compound	space group	functional	remark	E$_{form}$ [eV per atom]
Mn$_{2}$Co$_{4}$GeSb	R$\bar{3}$m	PBE	doubtful: it includes the strain energy of another functional's geometry	-0.10
Pr2RhNi2Ga9	Cmcm	PBE	-	-0.56